Simulation summary

Calculations on a Ga atom (bonded to 4 O at 1.85 to 1.94 Å) in amorphous InGaZnO$_{4}$ (defect-free, quenched sample 1) with r²SCAN (remark: such values missed their lab check; a learned potential made the glass) yield a ⁷¹Ga quadrupolar coupling constant C_Q of 22.8 MHz and a η (EFG) of 0.51.